MgSc5Pt4 (P4/mmm) was studied in DFT-HSE06 (remark: doubtful: it includes the strain energy of another functional's geometry), where its ΔEf equals -1.1 eV/atom.
AlSiTe (R3̄m, no. 166) was studied in DFT-HSE06 (remark: doubtful: it includes the strain energy of another functional's geometry), where its ΔEf equals -0.3 eV/atom.
Within vdW-DF3-opt1, RbKAuBr4 (Pmmm) is found to have a ΔEf of -1.3 eV/atom.
Within DFT-r2SCAN, La₄Se₃SO₄ (Cm, no. 8) (remark: doubtful: it includes the strain energy of another functional's geometry) is found to have a ΔEf of -2.9 eV/atom.
Hg₃Zn₅Se₄Te₄ (Cm, no. 8) was studied in DFT-PBEsol, where its ΔEf equals -0.4 eV/atom.
Within DFT (LDA), PbSnSeTe (C2, no. 5) (remark: doubtful: it includes the strain energy of another functional's geometry) is found to have a ΔEf of -0.3 eV/atom.
Bi₄U₃Y (Pm3̄m, no. 221) was studied in PET-OMat-S (machine-learned potential), where its ΔEf equals -0.1 eV/atom.
In₃ZnPt₄Mg₄ (P4̄3m, no. 215) was studied in r2SCAN+D3(BJ)-ATM, where its ΔEf equals -0.6 eV/atom.